With BSE on r2SCAN, we obtain for Bi2GeO5 (Cmc2_1) an O K-edge linear dichroism of 1.73 Mb and a BSE depth of the lowest-energy O K-edge XAS peak below the CBM of -0.8 eV.